DFT results

Crystal; Symmetry; System; Functional; Remark; E_vac − EF [eV]
TaMoSe4; -; sheet; r2SCAN+SOC; -; 5.59
1T-Ta₂CS₂; -; atomically thin sheet, 2L; HSE12; doubtful; 5.61
Co1 Nb4 Ru5; No. 12; (100) facet, slab thickness = 13.3 Å; HSE06 hybrid DFT; -; 3.57
Co1 Ni1 Si3 Ta1; No. 160; (112̄0) facet, slab thickness = 5.8 Å; HSE12s; -; 4.49
AsP5; -; Te substituting for P (site 2 of 5) in a sheet, 1 in 25; DFT (PBEsol); doubtful; 4.11
Al2 Au1 Ti3; No. 65; (010) facet, slab thickness = 11.7 Å; r2SCAN meta-GGA; -; 4.14
Sc2HfB6; P6/mmm; (10-10) surface, 14.1 Å film; HSE06 hybrid DFT; -; 3.72
Pd2Ni2Zn3; R-3m; (110) surface, 10.5 Å film; mBEEF; -; 4.23
Sc3 Zr1; No. 123; (110) facet, slab thickness = 4.5 Å; HSEsol; -; 2.87
Ir1 Mg2 Si2; No. 127; (100) facet, slab thickness = 12.4 Å; r2SCAN+SOC; -; 4.11
Mo2 Ta3; No. 139; (110) facet, slab thickness = 9.1 Å; DFT (PBEsol); -; 4.72
Al8 Cu1; -; (100) surface slab, ~8 Å thick ({110} of the parent cubic lattice); DFT (PBEsol); -; 3.87
MnFe3Co2; Cmmm; (010) surface, 6.0 Å film; r2SCAN meta-GGA; doubtful; 4.81
Al1 Cr4; No. 87; (110) facet, slab thickness = 18.1 Å; r2SCAN meta-GGA; -; 3.94
Cr1 Cu8; No. 139; (001) facet, slab thickness = 3.6 Å; HSE06 hybrid DFT; doubtful; 4.38
Ca1 In4 Mg1 Ni2; No. 38; (010) facet, slab thickness = 6.3 Å; DFT (PBEsol); -; 3.84
Hf1 Nb2 Si2; -; (100) surface slab, thickness ≈ 10 Å, indices referred to the ordered cell, Ta substituted for the outermost Nb; DFT-LDA; -; 4.57
Ga3 Ru1 Sr2; No. 194; (101̄0) facet, slab thickness = 9.9 Å; HSE06 hybrid DFT; -; 2.28
Sc2Ti2Sn2N; I4/mmm; (001) surface, 22.1 Å film; WC; -; 3.32
Co2 Ge1; No. 62; (100) facet, slab thickness = 9.9 Å; r2SCAN meta-GGA; -; 4.56
Ag2 F5 H2; No. 71; (100) facet, slab thickness = 5.3 Å; r2SCAN meta-GGA; -; 6.92
Hf5 In1 Ru4; No. 123; (110) facet, slab thickness = 9.0 Å; HISS; -; 4.43
Mo1 Nb1 S2 Se2; No. 12; atomically thin sheet, 2L; r2SCAN+D3(BJ); -; 5.96
VAu3; P4/nmm; (001) surface, 13.3 Å film; r2SCAN+SOC; -; 5.03